First-principles data

compound, space group, case, method, result
MnGeTe3, R-3, "2D sheet, 1 monolayer", rVV10, WF 4.7 eV
MgZnPb6S8, P-1, -, PET-OMAD-S (machine-learned potential), incompressibility 43 GPa
ZnBi2F12, P-1, "sheet, 1 layer", HISS+SOC, computed band gap E_g 5.4 eV
Mn2FeSn, Cmcm, -, GGA-PBEsol, Fe–neighbour distance averaged over the 12 closest atoms 2.634 Å